DFT results

compound; symmetry; functional; result
InGa3O6; R-3; AM05; atomic volume 11.3 Å^3/atom
AlIn3NP3; Cm; DFT (PBEsol); "highest Γ-point phonon frequency of the simulation cell 651.5 cm^-1; In4NP3–Al4NP3 mixing energy (Cm endmembers as reference) -32.31 meV/atom"